First-principles data

compound, space group, functional, shear modulus G [GPa], Young's modulus (Y) [GPa], measured
Fe2O(BO3), P21/c, r²SCAN+U+rVV10, 57, 153, -
ScSnO2, R-3m, DFT (r2SCAN), 58, 150, -
ZnMnFe4O8, F-43m, DFT (r2SCAN), 68, 181, -
Lu2WO6, P42/mnm, DFT (r2SCAN), 83, 216, -
ZnAlSbTe, R3m, DFT (r2SCAN), 29, 73, -
Ca6PbO8, Fm-3m, DFT (r2SCAN), 65, 162, -
Ag2Au3, P4/m, r²SCAN+rVV10, 31, 86, -
gamma-Ca2SiO4, Pnma, r²SCAN+U, 53, 135, Ca2SiO4 (phase not stated): Young's modulus = 140 GPa